Calculated properties

amorphous InGaZnO_x (In/Ga/Zn molar ratio 2/3/1), Ga atom (neighbours O at 1.88, 1.92, 1.94 and 2.00 Å; H at 1.61 Å; nearest metal Ga at 2.99 Å; 1.61 Å from the defect) at an O vacancy holding one H (charge -1; as H on metal; the missing O was bonded to 1 In, 2 Ga and 1 Zn; nearest metals In at 1.6 Å, Ga at 2.0 Å, Ga at 2.1 Å, Zn at 2.7 Å and Ga at 3.5 Å) by r²SCAN ΔSCF (remark: not checked against measurements; a learned potential made the glass; it may ionize in a larger cell; metals trap two of the electrons, and in HSE06 such forms are almost never as stable as charge +1; without the cell's charged background, about 0.2 eV higher per unit of positive charge) => core-level Ga 2p binding-energy shift (relative to its element's mean in the defect-free film) -0.32 eV